Calculated properties

crystal, symmetry, theory, remark, net magnetic moment μ [Bohr magnetons per atom]
cubic CdAg₂Pr, #225, r2SCAN, 4f moments left out, 0.00
cubic MoMgSr₂O₆, #225, r2SCAN, -, 0.00